Crystal & System & Theory & Remark & Result \\
\hline
amorphous AlN network & one Ne atom, at the barrier top in a single cell's bottleneck, within a ring of 4 Al and 4 N, centred 1.68 Å from the nearest atom of the undeformed glass, tightest contact 2.04 Å between Ne and Al & r2SCAN+rVV10 & a learned potential made the glass; bonds of the glass change & Bader charge of Ne -0.12 e; largest displacement of an atom of the glass 1.07 Å; strain energy of the glass 1.14 eV; strain energy that stays once the gas is removed 0.42 eV \\
amorphous Si$_{4}$O$_{5}$N$_{2}$ network & one Ne atom, transition-state structure in a ring of 7 Si, 3 N and 4 O atoms at the bottleneck of a single cell, with a closest contact of 2.40 Å (Ne–O), centered 2.2 Å from the nearest atom in the unperturbed amorphous network & r2SCAN+rVV10 & a learned potential made the glass & Bader charge of Ne -0.03 e; largest displacement of an atom of the glass 0.21 Å; strain energy of the glass 0.10 eV \\
amorphous HfO2 & one Ne atom, at one cell's bottleneck, in a ring of 4 Hf and 4 O atoms, centred 1.47 Å from the nearest atom of the undisturbed glass, closest contact Ne to O 2.12 Å, at the transition state & r2SCAN+rVV10 & a learned potential made the glass; bonds of the glass change & Bader charge of Ne -0.06 e; largest displacement of an atom of the glass 0.72 Å; strain energy of the glass 1.23 eV \\
a-SiN:H ([H] = 20 at.%, cell composition Si$_{44}$N$_{62}$H$_{26}$) & one Ne atom, saddle point at one simulation cell's bottleneck, Si9N9 ring, centered 1.67 Å from the closest atom of the pristine glass, closest contact Ne···H = 2.04 Å & r2SCAN+rVV10 & the glass is a bond-switching model & Bader charge of Ne -0.04 e; largest displacement of an atom of the glass 0.42 Å; strain energy of the glass 0.16 eV \\
amorphous SiBCN with 8% H (modelled as Si28B24N54C8H10) & one Ne atom, at one cell's lowest site, centred 2.47 Å from the nearest atom of the undisturbed glass, closest contact Ne to H 2.49 Å, at rest & r2SCAN+rVV10 & the glass is a bond-switching model & Bader charge of Ne -0.02 e; largest displacement of an atom of the glass 0.03 Å; strain energy of the glass 0.00 eV \\
hydrogenated a-SiCN containing 21 atom % H (Si$_{46}$N$_{32}$C$_{26}$H$_{28}$ supercell) & one Ne atom, geometry: transition state, site: bottleneck of one cell, ring atoms: 11 Si, 5 C, 6 N, center to nearest atom of undisturbed glass: 1.83 Å, closest contact: Ne–H 1.97 Å & r2SCAN+rVV10 & the glass is a bond-switching model & Bader charge of Ne -0.04 e; largest displacement of an atom of the glass 0.15 Å; strain energy of the glass 0.07 eV \\
amorphous carbon-doped silicon oxide (SiCOH) with a methyl/Si molar ratio of unity (represented by Si$_{22}$C$_{22}$O$_{33}$H$_{66}$) & one Ne atom, transition-state structure in one cell's limiting constriction, whose centre lies 1.28 Å from the nearest atom of the undistorted network, shortest contact 2.22 Å from guest Ne to host H & r2SCAN+rVV10 & the glass is a bond-switching model & Bader charge of Ne -0.02 e; largest displacement of an atom of the glass 1.33 Å; strain energy of the glass 0.23 eV \\
normal-density SiO$_{2}$ continuous random network generated by bond switching & one Ne atom, at the TS, bottleneck of one cell, ring = 7 Si + 7 O, d(bottleneck center–nearest atom) = 2.39 Å in the unperturbed host, guest–host d$_{min}$ = 2.49 Å for Ne···O & r2SCAN+rVV10 & the glass is a bond-switching model; the top is approximate, as no saddle converged & Bader charge of Ne -0.03 e; largest displacement of an atom of the glass 0.11 Å; strain energy of the glass 0.04 eV \\
amorphous Si3N4 & one Ne atom, at one cell's lowest site, centred 2.59 Å from the nearest atom of the undisturbed glass, closest contact Ne to N 2.63 Å, at rest & r2SCAN+rVV10 & a learned potential made the glass & Bader charge of Ne -0.05 e; largest displacement of an atom of the glass 0.05 Å; strain energy of the glass 0.02 eV \\
a-SiC:H (42 at.% H, Si$_{40}$C$_{44}$H$_{60}$) & one Ne atom, transition-state structure in one cell's limiting constriction, whose centre lies 1.37 Å from the nearest atom of the undistorted network, shortest contact 2.03 Å from guest Ne to host H & r2SCAN+rVV10 & the glass is a bond-switching model & Bader charge of Ne -0.04 e; largest displacement of an atom of the glass 1.05 Å; strain energy of the glass 0.14 eV \\
amorphous Al2O3 & one Ne atom, at one cell's bottleneck, in a ring of 5 Al and 5 O atoms, centred 1.82 Å from the nearest atom of the undisturbed glass, closest contact Ne to Al 2.01 Å, at the transition state & r2SCAN+rVV10 & a learned potential made the glass & Bader charge of Ne -0.08 e; largest displacement of an atom of the glass 0.43 Å; strain energy of the glass 0.76 eV \\
amorphous TiO$_{2}$ network & one Ne atom, at the TS, bottleneck of one cell, ring = 4 Ti + 4 O, d(bottleneck center–nearest atom) = 0.99 Å in the unperturbed host, guest–host d$_{min}$ = 2.19 Å for Ne···O & r2SCAN+rVV10 & a learned potential made the glass; bonds of the glass change & Bader charge of Ne -0.06 e; largest displacement of an atom of the glass 1.20 Å; strain energy of the glass 1.06 eV \\